| Crystal | Space group | System | Theory | Remark | Result |
|---|---|---|---|---|---|
| hexagonal Pd<sub>2</sub>Ge | No. 189 | N<sub>i</sub> | r2SCAN meta-GGA | - | N binding energy (one added atom) -2.72 eV; effective volume of one added nitrogen atom 9.4 Å^3; net cell magnetic moment change ΔM for one added N atom 0.00 μB |
| Zr<sub>4</sub>N<sub>3</sub> | No. 12 | N<sub>i</sub> | r2SCAN meta-GGA | - | N binding energy (one added atom) 3.67 eV; effective volume of one added nitrogen atom -0.7 Å^3; net cell magnetic moment change ΔM for one added N atom 0.00 μB |
| SrMg<sub>4</sub>Ga<sub>2</sub> | No. 65 | N<sub>i</sub> | r2SCAN meta-GGA | - | N binding energy (one added atom) 1.22 eV; effective volume of one added nitrogen atom 0.7 Å^3; net cell magnetic moment change ΔM for one added N atom 0.00 μB |
| Sc<sub>3</sub>Ge<sub>4</sub> | No. 63 | N<sub>i</sub> | r2SCAN meta-GGA | - | N binding energy (one added atom) 0.59 eV; effective volume of one added nitrogen atom 12.7 Å^3; net cell magnetic moment change ΔM for one added N atom 0.00 μB |
| YZr5N4 | C2/m | interstitial N | r2SCAN meta-GGA | - | N binding energy (one added atom) 4.18 eV; effective volume of one added nitrogen atom -1.9 Å^3; net cell magnetic moment change ΔM for one added N atom 0.00 μB |
| La<sub>2</sub>MgNbO<sub>6</sub> | No. 14 | N<sub>i</sub> | r2SCAN meta-GGA | with one O atom pushed out of its site, with the framework broken | N binding energy (one added atom) 0.34 eV |
| Zr<sub>5</sub>NbC<sub>5</sub> | No. 12 | N<sub>i</sub> | r2SCAN meta-GGA | - | N binding energy (one added atom) 4.49 eV; effective volume of one added nitrogen atom -1.2 Å^3; net cell magnetic moment change ΔM for one added N atom 0.00 μB |
| Ca<sub>2</sub>Hf<sub>7</sub>O<sub>16</sub> | No. 148 | N<sub>i</sub> | r2SCAN meta-GGA | - | N binding energy (one added atom) -3.81 eV; effective volume of one added nitrogen atom 8.6 Å^3; net cell magnetic moment change ΔM for one added N atom 1 μB |
| Sr<sub>5</sub>La<sub>5</sub>CuNi<sub>4</sub>O<sub>20</sub> | No. 1 | N<sub>i</sub> | r2SCAN meta-GGA | - | N binding energy (one added atom) -2.61 eV; effective volume of one added nitrogen atom 11.2 Å^3; net cell magnetic moment change ΔM for one added N atom -1 μB |
| Ta<sub>3</sub>Ru<sub>5</sub>B<sub>2</sub> | No. 127 | N<sub>i</sub> | r2SCAN meta-GGA | - | N binding energy (one added atom) -0.53 eV; effective volume of one added nitrogen atom 7.2 Å^3; net cell magnetic moment change ΔM for one added N atom 0.00 μB |
| tetragonal yttrium disilicide | - | N<sub>i</sub> | r2SCAN meta-GGA | - | N binding energy (one added atom) 0.46 eV; effective volume of one added nitrogen atom 10.8 Å^3; net cell magnetic moment change ΔM for one added N atom 0.00 μB |
| Co<sub>13</sub>Ir<sub>2</sub> | No. 2 | N<sub>i</sub> | r2SCAN meta-GGA | - | N binding energy (one added atom) -1.02 eV; effective volume of one added nitrogen atom 5.6 Å^3; net cell magnetic moment change ΔM for one added N atom -1.03 μB |
| Hf5CN4 | R-3m | interstitial N | r2SCAN meta-GGA | - | N binding energy (one added atom) -1.93 eV; effective volume of one added nitrogen atom 13.8 Å^3; net cell magnetic moment change ΔM for one added N atom 0.00 μB |
| EuNiIn<sub>5</sub> | No. 123 | N<sub>i</sub> | r2SCAN meta-GGA | - | N binding energy (one added atom) -0.75 eV; effective volume of one added nitrogen atom 8.5 Å^3; net cell magnetic moment change ΔM for one added N atom 0.00 μB |
| Ta<sub>2</sub>V<sub>3</sub>C<sub>4</sub> | No. 12 | N<sub>i</sub> | r2SCAN meta-GGA | - | N binding energy (one added atom) 1.81 eV; effective volume of one added nitrogen atom 3.7 Å^3; net cell magnetic moment change ΔM for one added N atom 0.00 μB |
| Nb<sub>3</sub>C | No. 59 | N<sub>i</sub> | r2SCAN meta-GGA | - | N binding energy (one added atom) 1.91 eV; effective volume of one added nitrogen atom 5.2 Å^3; net cell magnetic moment change ΔM for one added N atom 0.00 μB |
| Sc<sub>3</sub>GeN<sub>2</sub> | No. 194 | N<sub>i</sub> | r2SCAN meta-GGA | - | N binding energy (one added atom) 0.17 eV; effective volume of one added nitrogen atom 5.1 Å^3; net cell magnetic moment change ΔM for one added N atom 0.00 μB |
| MgZr2N | R-3m | interstitial N | r2SCAN meta-GGA | - | N binding energy (one added atom) 2.53 eV; effective volume of one added nitrogen atom -3.8 Å^3; net cell magnetic moment change ΔM for one added N atom 0.00 μB |
| Nb3N | Pnma | interstitial N | r2SCAN meta-GGA | - | N binding energy (one added atom) 1.41 eV; effective volume of one added nitrogen atom 2.1 Å^3; net cell magnetic moment change ΔM for one added N atom 0.00 μB |
| Ti2Ge3Si | Pmma | interstitial N | r2SCAN meta-GGA | - | N binding energy (one added atom) -1.20 eV; effective volume of one added nitrogen atom 12.0 Å^3; net cell magnetic moment change ΔM for one added N atom 0.00 μB |
| Pt<sub>3</sub>Si<sub>2</sub> | No. 63 | N<sub>i</sub> | r2SCAN meta-GGA | - | N binding energy (one added atom) -0.87 eV; effective volume of one added nitrogen atom 6.9 Å^3; net cell magnetic moment change ΔM for one added N atom 0.00 μB |
| Dy<sub>2</sub>FeN<sub>3</sub> | No. 71 | N<sub>i</sub> | r2SCAN meta-GGA | may include the filling of a band | N binding energy (one added atom) -2.62 eV |
| TaPd5Au2 | I4/mmm | interstitial N | r2SCAN meta-GGA | - | N binding energy (one added atom) -0.55 eV; effective volume of one added nitrogen atom 8.9 Å^3; net cell magnetic moment change ΔM for one added N atom 0.00 μB |
| cubic magnesium germanide | - | N<sub>i</sub> | r2SCAN meta-GGA | may include the filling of a band | N binding energy (one added atom) -0.45 eV |
| FeIr<sub>2</sub> | No. 71 | N<sub>i</sub> | r2SCAN meta-GGA | - | N binding energy (one added atom) -1.89 eV; effective volume of one added nitrogen atom 9.4 Å^3; net cell magnetic moment change ΔM for one added N atom 0.98 μB |
| Hf<sub>4</sub>N<sub>3</sub> | No. 160 | N<sub>i</sub> | r2SCAN meta-GGA | - | N binding energy (one added atom) 3.87 eV; effective volume of one added nitrogen atom 0.4 Å^3; net cell magnetic moment change ΔM for one added N atom -4.64 μB |
| V<sub>2</sub>SiO<sub>7</sub> | No. 205 | N<sub>i</sub> | r2SCAN meta-GGA | with one O atom pushed out of its site, with the framework broken | N binding energy (one added atom) -3.09 eV |
| Fe<sub>2</sub>Co<sub>3</sub> | No. 139 | N<sub>i</sub> | r2SCAN meta-GGA | - | N binding energy (one added atom) -1.54 eV; effective volume of one added nitrogen atom 8.1 Å^3; net cell magnetic moment change ΔM for one added N atom -0.30 μB |